Q: What does r²SCAN give for InGa2Al2N5 [Imm2]?
A: The effective mass of electrons is 0.22 mₑ.

Q: What does mBJ give for InGeS3 [C2/m]?
A: The effective mass of electrons is 0.38 mₑ.

Q: What does SG4 give for CdHgZn2Se4 [P-42m]?
A: The effective mass of electrons is 0.04 mₑ.

Task: estimate the r2SCAN-L result for Mg2Zn4SSe2Te3 [Pm].
Answer: effective mass of electrons 0.17 mₑ

Task: estimate the r²SCAN result for ZnBiS2Cl [C2/m] (remark: doubtful).
Answer: effective mass of electrons 0.57 mₑ

Task: estimate the r²SCAN result for OsRuFe2P8 [C2/m].
Answer: effective mass of electrons 1.33 mₑ

Q: What does HSE give for ZrAgGa [F-43m] (remark: doubtful: the gap is so narrow that the bands may be inverted)?
A: The effective mass of electrons is 0.09 mₑ.

Q: What does TASK give for CaMoSe4 [I4_1/a]?
A: The effective mass of electrons is 0.85 mₑ.

Q: What does GLLB-SC give for B3N2P [Imm2]?
A: The effective mass of electrons is 0.34 mₑ.

Task: estimate the r²SCAN result for Fr2Cu2TiTe4 [C222].
Answer: effective mass of electrons 0.81 mₑ

Q: What does OFR2 give for NaHg2AlS4 [I-42m]?
A: The effective mass of electrons is 0.16 mₑ.

Q: What does r²SCAN give for K2Al2Se3Te [C2]?
A: The effective mass of electrons is 0.28 mₑ.

Task: estimate the GGA-PBEsol result for RbSrBi [P4/nmm].
Answer: effective mass of electrons 0.15 mₑ

Task: estimate the N12-SX result for CsPN2 [Fd-3m].
Answer: effective mass of electrons 0.36 mₑ

Q: What does HISS give for LiK2BiF6 [R-3]?
A: The effective mass of electrons is 1.70 mₑ.

Task: estimate the GGA-PBEsol result for Cs4Na4PoTe3 [I4mm].
Answer: effective mass of electrons 0.21 mₑ